DFT results

Compound; Space group; Method; Calculated min. direct gap [eV]
ferberite (FeWO4); P2/c; hybrid DFT (HSE06); 2.44